DFT results

Within r²SCAN, a neutral Va_Lu center in cubic CaLu2O4 in Fd-3m, #227 (pure-element reservoirs, 28-atom supercell) is found to have a defect formation energy of 13.68 eV.
A neutral Sb vacancy (site 3 of 7) in In4Ga4PSb7 in Pm (32-atom cell, from the pure elements) was studied in PBEsol, where its defect formation energy equals 1.89 eV.
A neutral Ga_La center (8-fold site) in tetragonal La3YGa4 in P4/mmm, #123 (pure-element reservoirs, 32-atom supercell) was studied in r2SCAN+SOC (remark: doubtful: it includes the strain energy of another functional's geometry), where its defect formation energy equals 1.41 eV.
Within r²SCAN, a neutral Va_Cd center (site 1 of 3) in monoclinic Cd3ZnS2Te2 in Pm, #6 (pure-element reservoirs, 32-atom supercell) is found to have a defect formation energy of 3.45 eV.
Within PET-MAD-S 1.6 (machine-learned potential), a neutral S_Se center (site 3 of 3) in triclinic Pt5S4Se3Te3 in P1, #1 (pure-element reservoirs, 30-atom supercell) (remark: doubtful: it includes the strain energy of another functional's geometry) is found to have a defect formation energy of -0.05 eV.
A neutral Va_Sn center in tetragonal V3Sn in P4/mmm, #123 (32-atom simulation cell, V-rich chemical potentials) was studied in PBEsol, where its defect formation energy equals 3.02 eV.
A neutral Va_Ga center (5-fold site) in tetragonal Y2Au4ZnGa3 in P-4m2, #115 (pure-element reservoirs, 30-atom supercell) was studied in PET-OMAD-S (machine-learned potential), where its defect formation energy equals 1.46 eV.
Within LDA, a neutral Va_Au center (next to 1 Au and 2 Ga) in orthorhombic Sr2Au3Ga in Pmm2, #25 (pure-element reservoirs, 24-atom supercell) (remark: doubtful: it includes the strain energy of another functional's geometry) is found to have a defect formation energy of 1.52 eV.
A neutral Al vacancy (site 4 of 5) in Ca2AgAl7 in P4mm (40-atom cell, from the pure elements) was studied in r2SCAN+SOC, where its defect formation energy equals 1.53 eV.
Within rMS-RPBEl, a neutral V vacancy (site 1 of 4) in HfV8Mo3 in P3m1 (36-atom cell, from the pure elements) (remark: doubtful: it includes the strain energy of another functional's geometry) is found to have a defect formation energy of 2.64 eV.
A neutral Va_La center (9-fold site) in tetragonal La8PtGe5 in I-4, #82 (pure-element reservoirs, 28-atom supercell) was studied in PBEsol, where its defect formation energy equals 2.79 eV.
A neutral Va_N center in tetragonal SrTaNO2 in I4cm, #108 (pure-element reservoirs, 40-atom supercell) was studied in PBEsol, where its defect formation energy equals 2.97 eV.
Within PET-OMat-S (machine-learned potential), a neutral Hf-on-Zr antisite (site 1 of 2) in Hf3Zr2C3N2 in P1 (30-atom cell, from the pure elements) is found to have a defect formation energy of -0.13 eV.
Within r²SCAN, a neutral W-on-Ti antisite in TiWAlC in P-6m2 (32-atom cell, from the pure elements) is found to have a defect formation energy of 1.55 eV.
A neutral Va_C center (site 1 of 2) in hexagonal Ti6TaSiC4 in P-6m2, #187 (pure-element reservoirs, 48-atom supercell) was studied in PET-OMat-S (machine-learned potential), where its defect formation energy equals 2.38 eV.
A neutral Sn-on-Ni antisite (next to 6 Sn and 3 Y) in YNiSn in P31m (27-atom cell, from the pure elements) was studied in r²SCAN, where its defect formation energy equals 2.28 eV.
A neutral Va_C center (site 3 of 4) in rhombohedral Zr6TiC7 in R-3m, #166 (pure-element reservoirs, 42-atom supercell) was studied in SevenNet-0 (machine-learned potential), where its defect formation energy equals 1.34 eV.
Within r2SCAN+D4, a neutral Cd_Te center (site 1 of 2) in tetragonal Cd6SSe2Te3 in P-4m2, #115 (pure-element reservoirs, 24-atom supercell) is found to have a defect formation energy of 3.42 eV.
A neutral Pt_Ag center in cubic Pt7Ag in Fm-3m, #225 (32-atom simulation cell, Ag-rich chemical potentials) was studied in r²SCAN, where its defect formation energy equals 0.48 eV.
Within r²SCAN, a neutral Al vacancy (next to 2 As and 2 P) in Ga2AlP2As in Pmm2 (24-atom cell, from the pure elements) is found to have a defect formation energy of 4.68 eV.
Within LDA, a neutral Cu_Sn center in tetragonal Ag2CuSnSe4 in I-4, #82 (pure-element reservoirs, 32-atom supercell) (remark: doubtful: it includes the strain energy of another functional's geometry) is found to have a defect formation energy of 1.94 eV.
Within PET-MAD-S 1.6 (machine-learned potential), a neutral Sb-on-As antisite (site 5 of 6) in In8PAs6Sb in Cm (32-atom cell, from the pure elements) is found to have a defect formation energy of 0.45 eV.
Within r²SCAN, a neutral Va_B center in cubic Y2Pd6B in Fm-3m, #225 (pure-element reservoirs, 36-atom supercell) is found to have a defect formation energy of -0.56 eV.
Within LDA, a neutral Cu-on-Zr antisite in Zr2Cu2GeSiSb2 in P-4m2 (32-atom cell, from the pure elements) (remark: doubtful: it includes the strain energy of another functional's geometry) is found to have a defect formation energy of 3.32 eV.